Crystal & System & Functional & Remark & EB(In 3d) − ⟨EB(In 3d, defect-free film)⟩ [eV] \\
\hline
a-InGaZnO4 cooled at a rate of 270 × 10¹² K/s & In atom (neighbours O at 2.13, 2.13, 2.14, 2.16, 2.30 and 2.42 Å; nearest metal Zn at 3.01 Å), quenched structure 4, no defects & HSE06 ΔSCF on r2SCAN geometries & not checked against measurements; a learned potential made the glass & -0.01 \\